r2SCAN run on SnBaO₂ (Pma2, orthorhombic) finished: hole effective mass mh* harmonically averaged over directions = 0.612 mₑ
optB88-vdW run on ZrN (P6₃/mmc, hexagonal), +1.5% biaxial strain parallel to (0001) finished: mean density of states in a window of roughly ±0.2 eV centred on EF = 0.254 states/eV per atom